Computed values

Calculations on an isolated slab with 8 metal-atom layers built from bulk ferroelectric Pca21 ZrO₂ in the (101) orientation (polar along c, each face carrying 5 H₂O per 37 Å² surface cell) with r2SCAN+rVV10 (remark: not checked against measurements; it may have no barrier to the lower form; only metastable) yield a mean bond length of O bound to 3 cations (at the polarization's negative face) of 2.11 Å, a mean Bader charge of O bound to 3 cations (at the polarization's negative face) of -1.32 e, a mean bond length of OH bound to 1 cation (at the polarization's negative face) of 2.13 Å, a mean Bader charge of OH bound to 1 cation (at the polarization's negative face) of -0.69 e, a mean bond length of OH bound to 2 cations (at the polarization's negative face) of 2.15 Å and a mean Bader charge of OH bound to 2 cations (at the polarization's negative face) of -0.69 e. With r2SCAN+rVV10, we obtain for a T-phase (P42/nmc) HfO₂ (100) film with 8 layers of metal ions and vacuum on both sides (hkl in the 3.6 × 3.6 × 5.2 Å cell setting, 4 H₂O/37 Å² adsorbed on each face) (remark: not checked against measurements; it may have no barrier to the lower form; some molecules are loosely bound and turn easily; sensitive to the arrangement of H; only metastable) a mean bond length of O bound to 3 cations (at the face with the lower vacuum level) of 2.10 Å, a mean Bader charge of O bound to 3 cations (at the face with the lower vacuum level) of -1.31 e, a mean bond length of OH bound to 1 cation (at the face with the lower vacuum level) of 2.09 Å, a mean Bader charge of OH bound to 1 cation (at the face with the lower vacuum level) of -0.70 e, a mean bond length of OH bound to 2 cations (at the face with the lower vacuum level) of 2.21 Å and a mean Bader charge of OH bound to 2 cations (at the face with the lower vacuum level) of -0.70 e. With r2SCAN+rVV10, we obtain for a free-standing (1̄01) slab of monoclinic (P21/c) Hf₀.₅Zr₀.₅O₂ with 8 cation layers (4 H₂O adsorbed on each side of the slab per 35 Å² cell, alternating Hf and Zr cation planes) (remark: not checked against measurements) a mean bond length of O bound to 3 cations (at the surface) of 2.09 Å, a mean Bader charge of O bound to 3 cations (at the surface) of -1.30 e, a mean bond length of OH bound to 1 cation (at the surface) of 2.10 Å, a mean Bader charge of OH bound to 1 cation (at the surface) of -0.69 e, a mean bond length of OH bound to 2 cations (at the surface) of 2.15 Å and a mean Bader charge of OH bound to 2 cations (at the surface) of -0.69 e. With r2SCAN+rVV10, we obtain for a free-standing (2̄01) nanosheet of β-Ga₂O₃ (C2/m) containing 8 layers of cations (12.2 x 3.0 x 5.8 Å reference cell for hkl, uncovered surfaces) (remark: not checked against measurements) a mean bond length of O bound to 3 cations (at the surface) of 1.89 Å, a mean Bader charge of O bound to 3 cations (at the surface) of -1.26 e, a mean bond length of O bound to 4 cations (at the surface) of 2.04 Å and a mean Bader charge of O bound to 4 cations (at the surface) of -1.31 e. Calculations on a theta-Al₂O₃ (100) slab model (space group C2/m, 6 cation layers, no substrate) (indexed using lattice parameters 11.8, 2.9 and 5.6 Å, applied biaxial strain of +2%, nothing adsorbed) with r2SCAN+rVV10 (remark: not checked against measurements) yield a mean bond length of O bound to 3 cations (at the surface) of 1.90 Å and a mean Bader charge of O bound to 3 cations (at the surface) of -1.66 e.